monoclinic HfO2 in P21/c, Li_i–Sn_Hf center, net magnetization 1 μB (q = 0), 0 μB (q = -1), metastable geometry for q = 0 by HSE06 (remark: one charge is never the lowest (negative U); the host also self-traps holes; such barriers missed their lab check, and real ones can be far lower) → classical hole-capture energy barrier from the crossing of the configuration-coordinate curves, initial charge -1 2.10 eV, Eb (Marcus), hole capture, q = -1 1.79 eV
ordered Hf0.5Zr0.5O2 in Pc, H_i–C_O center, O site, 2 Hf + 1 Zr neighbours at a mean 2.11 Å, net moment 1 μB at charge +2 and 0 μB at charge +1, metastable form at charge +1 by HSE06 (remark: it has rearranged away from the named sites; one charge is never the lowest (negative U); such barriers missed their lab check, and real ones can be far lower) → classical barrier for electron capture at charge state +2 (configuration-coordinate diagram) 1.22 eV, Marcus barrier height for electron trapping at the defect with charge +2 1.04 eV
wurtzite GaN in P63mc, Ge on Ga's site next to Li on Ga's site, net spin 1 μB at charge 0 and 0 μB at charge -1 by DD-r2SCAN (remark: the carrier changes its orbital on the way; such barriers missed their lab check, and real ones can be far lower) → classical barrier for electron capture at charge state 0 (configuration-coordinate diagram) 0.94 eV, Marcus barrier height for electron trapping at the defect with charge 0 1.12 eV, Eb (Marcus), hole capture, q = -1 0.04 eV
wurtzite BeO, Va_O, μ_tot(q = -1) = 1 μB, μ_tot(q = -2) = 0 μB by HSE06 (remark: one charge is never the lowest (negative U); such barriers missed their lab check, and real ones can be far lower) → classical barrier for electron capture at charge state -1 (configuration-coordinate diagram) 0.17 eV, Marcus barrier height for electron trapping at the defect with charge -1 0.05 eV
monoclinic Ga2O3, Va_Ga–Ca_Ga center, on two Ga sites with 4 and 6 O neighbours (mean bond lengths 1.84 and 2.00 Å, respectively), total moment 2 μB at q = +2 and 1 μB at q = +1, metastable geometry at q = +2 and +1 by HISS (remark: one charge is never the lowest (negative U); the same atoms are lower as another defect; may be a broken-symmetry spin state; the carrier's state changes on the way, so the curve is extrapolated; the carrier changes its orbital on the way; from an extrapolated curve; such barriers missed their lab check, and real ones can be far lower) → classical barrier for electron capture at charge state +2 (configuration-coordinate diagram) 1.66 eV
cubic AlAs, Ti_Al, μ_tot(q = +1) = 0 μB, μ_tot(q = 0) = 1 μB by DD-r2SCAN (remark: such barriers missed their lab check, and real ones can be far lower) → classical hole-capture energy barrier from the crossing of the configuration-coordinate curves, initial charge 0 0.62 eV, Eb (Marcus), hole capture, q = 0 0.56 eV
monoclinic ZrO2 in P21/c, C_O, 3-coordinate O site, mean O–Zr bond length 2.09 Å, spin-only moments 1 μB (charge +1) and 0 μB (charge 0), charge 0 in a higher-lying local minimum by HISS (remark: one charge is never the lowest (negative U); the host also self-traps holes; such barriers missed their lab check, and real ones can be far lower) → classical hole-capture energy barrier from the crossing of the configuration-coordinate curves, initial charge 0 2.10 eV, Eb (Marcus), hole capture, q = 0 2.06 eV
anatase (TiO2), Cu_Ti, μ_tot(q = +2) = 5 μB, μ_tot(q = +1) = 4 μB by HISS (remark: the same atoms are lower as another defect; a lower electronic state was found; a real capture probably passes through an excited state; the host also self-traps holes; such barriers missed their lab check, and real ones can be far lower) → classical hole-capture energy barrier from the crossing of the configuration-coordinate curves, initial charge +1 0.00 eV, Eb (Marcus), hole capture, q = +1 0.00 eV
cassiterite (SnO2), Rh_Sn, μ_tot(q = 0) = 1 μB, μ_tot(q = -1) = 0 μB by HSE06 (remark: such barriers missed their lab check, and real ones can be far lower) → classical barrier for electron capture at charge state 0 (configuration-coordinate diagram) 0.00 eV, Marcus barrier height for electron trapping at the defect with charge 0 0.00 eV, classical hole-capture energy barrier from the crossing of the configuration-coordinate curves, initial charge -1 0.88 eV, Eb (Marcus), hole capture, q = -1 0.81 eV
wurtzite AlN, Va_Al–Sc_Al center, net magnetization 2 μB (q = +1), 3 μB (q = 0), metastable geometry for q = 0 by DD-r2SCAN (remark: the spin is unsure; may be a broken-symmetry spin state; the pair isn't bound at some charges; the carrier changes its orbital on the way; such barriers missed their lab check, and real ones can be far lower) → classical hole-capture energy barrier from the crossing of the configuration-coordinate curves, initial charge 0 0.30 eV, Eb (Marcus), hole capture, q = 0 0.39 eV
InGaZnO4 in P2/m, N on O's site next to Zn on Ga's site, with its cations ordered, on the O site with 2 Ga + 2 Zn neighbours at a mean 2.03 Å, net spin 1 μB at charge -1 and 0 μB at charge -2 by r2SCAN (remark: the pair isn't bound at some charges; such barriers missed their lab check, and real ones can be far lower) → classical barrier for electron capture at charge state -1 (configuration-coordinate diagram) 0.23 eV, Marcus barrier height for electron trapping at the defect with charge -1 0.22 eV, classical hole-capture energy barrier from the crossing of the configuration-coordinate curves, initial charge -2 0.49 eV, Eb (Marcus), hole capture, q = -2 0.21 eV
beta-Si3N4, H_i–H_i center, μ_tot(q = +2) = 0 μB, μ_tot(q = +1) = 1 μB by r2SCAN (remark: one charge is never the lowest (negative U); the pair isn't bound at some charges; one vibration describes it poorly; from an extrapolated curve; such barriers missed their lab check, and real ones can be far lower) → classical barrier for electron capture at charge state +2 (configuration-coordinate diagram) 0.02 eV, Marcus barrier height for electron trapping at the defect with charge +2 0.12 eV, Eb (Marcus), hole capture, q = +1 0.00 eV